PET-OMat-S (machine-learned potential) predicts that Au3In2Sb (space group Cmcm) has a lowest zone-center optical phonon frequency (negative if imaginary) of 29.80 cm-1.

EAM (force field) gives NiCu2Al (space group R3m) (remark: doubtful: it relaxed to a cell whose proportions differ from the given one's by over 8%) a lowest zone-center optical phonon frequency (negative if imaginary) of 61.10 cm-1.

GGA-PBEsol predicts that CdBeSe2 (space group Pmc21) has a lowest zone-center optical phonon frequency (negative if imaginary) of 41.93 cm-1.

GGA-PBEsol predicts that CoLaSr (space group Cmcm) has a lowest zone-center optical phonon frequency (negative if imaginary) of 43.22 cm-1.

GGA-PBEsol gives ordered AlP0.75As0.25 (space group P3m1) a lowest zone-center optical phonon frequency (negative if imaginary) of 64.99 cm-1, an average high-frequency dielectric constant of 8.686 and a zero-frequency electronic refractive index (directional average) of 2.947.

GGA-PBEsol predicts that Ba2PtNi (space group R3m) has a lowest zone-center optical phonon frequency (negative if imaginary) of 55.49 cm-1.

LDA predicts that BiAu2BaSb (space group P4/nmm) has a lowest zone-center optical phonon frequency (negative if imaginary) of -40.84 cm-1.

PET-OMAD-S (machine-learned potential) predicts that ZnCuIr2 (space group P4mm) has a lowest zone-center optical phonon frequency (negative if imaginary) of 115.1 cm-1.

GGA-PBEsol predicts that ZnSrBaP2 (space group Cmc21) has a lowest zone-center optical phonon frequency (negative if imaginary) of 63.81 cm-1.

EAM (force field) predicts that FePd5Cu6 (space group Immm) has a lowest zone-center optical phonon frequency (negative if imaginary) of 78.17 cm-1.

MACE-MPA-0 (machine-learned potential) predicts that SnCdGe2O6 (space group C2/c) has a lowest zone-center optical phonon frequency (negative if imaginary) of 28.90 cm-1.

GGA-PBEsol predicts that Zn4MgSe4Te (space group Imm2) has a lowest zone-center optical phonon frequency (negative if imaginary) of 42.07 cm-1.

GGA-PBEsol gives AuPd2Si4 (space group R-3m) a lowest zone-center optical phonon frequency (negative if imaginary) of 25.20 cm-1.

EAM (force field) gives Au2Ag7 (space group P-62m) a lowest zone-center optical phonon frequency (negative if imaginary) of 22.52 cm-1.

GGA-PBEsol gives BiLaBa (space group I4/mmm) a lowest zone-center optical phonon frequency (negative if imaginary) of 44.89 cm-1.

GGA-PBEsol predicts that Cu4Ca2SiGe (space group P-3m1) has a lowest zone-center optical phonon frequency (negative if imaginary) of 57.83 cm-1.

PET-OMat-S (machine-learned potential) gives Ag4SrGe2 (space group Cmmm) a lowest zone-center optical phonon frequency (negative if imaginary) of 54.51 cm-1.

GGA-PBEsol gives Ag2CdSiS3Te (space group Cm) a lowest zone-center optical phonon frequency (negative if imaginary) of 35.42 cm-1.

PET-OMAD-S (machine-learned potential) gives PtIr5Sc6 (space group Cmmm) a lowest zone-center optical phonon frequency (negative if imaginary) of 81.13 cm-1.

GGA-PBEsol gives YPtPdIn (space group F-43m) a lowest zone-center optical phonon frequency (negative if imaginary) of 71.63 cm-1.

GGA-PBEsol predicts that In3Rh2La3 (space group P-62m) has a lowest zone-center optical phonon frequency (negative if imaginary) of 60.21 cm-1.

GGA-PBEsol gives Ca2CdBi2 (space group Cmc21) a lowest zone-center optical phonon frequency (negative if imaginary) of 35.29 cm-1.

GGA-PBEsol gives Mn3Ta2Hf (space group P4/mmm) a lowest zone-center optical phonon frequency (negative if imaginary) of 74.51 cm-1.

GGA-PBEsol gives ZnRh2B (space group Cmcm) a lowest zone-center optical phonon frequency (negative if imaginary) of 124.0 cm-1.

GGA-PBEsol predicts that Zn2Ag3F8 (space group C2/m) has a lowest zone-center optical phonon frequency (negative if imaginary) of 29.65 cm-1.

GGA-PBEsol predicts that In3PAs2 (space group Imm2) has a lowest zone-center optical phonon frequency (negative if imaginary) of 53.50 cm-1.

GGA-PBEsol predicts that GaTi3C (space group C2/m) has a lowest zone-center optical phonon frequency (negative if imaginary) of 123.8 cm-1.

SevenNet-0 (machine-learned potential) gives GaPd2Ti2Sb (space group I-42d) a lowest zone-center optical phonon frequency (negative if imaginary) of 59.51 cm-1.

GGA-PBEsol predicts that Hf4AuC2P (space group P-6m2) has a lowest zone-center optical phonon frequency (negative if imaginary) of 60.05 cm-1.

GGA-PBEsol gives Al4GaP2As3 (space group R3m) a lowest zone-center optical phonon frequency (negative if imaginary) of 48.94 cm-1, an average high-frequency dielectric constant of 9.674 and a zero-frequency electronic refractive index (directional average) of 3.110.

PET-MAD-S 1.6 (machine-learned potential) predicts that Ti3N (space group R-3c) has a lowest zone-center optical phonon frequency (negative if imaginary) of 145.7 cm-1.

CHGNet 0.3.0 (machine-learned potential) predicts that RuVBaO6 (space group P312) (remark: not the ground state) has a lowest zone-center optical phonon frequency (negative if imaginary) of 70.36 cm-1.